DFT results

DFT-HSE06 run on V_O near the a-La2O3/a-SiO2 interface, distance to interface 1 = 2.4 Å, in a-La2O3, La coordination number 3 (remark: one site in one model; this method missed its lab check) finished: A_iso(139La) of the atom with the highest spin population, q = +1 = 237.9 MHz